First-principles data

We ran SevenNet-l3i5 (machine-learned potential) on Li2SnGeSe3S (space group Cm, monoclinic) (remark: doubtful: the cell and its end members may not have kept one structure) and found that its mixing energy relative to Li2SnGeS4 and Li2SnGeSe4 in the Cm structure is 0.101 meV/atom.
When Li2SnGeSe2S2 (space group Cm, monoclinic) is calculated with SevenNet-l3i5 (machine-learned potential) (remark: doubtful: the cell and its end members may not have kept one structure), the mixing energy relative to Li2SnGeS4 and Li2SnGeSe4 in the Cm structure is 0.259 meV/atom.